First-principles data

We ran HSE06 hybrid DFT on Mg4Si4SeO11 in P1 (middle pair) and found that its computed gap between the highest occupied and lowest unoccupied levels is 3.970 eV.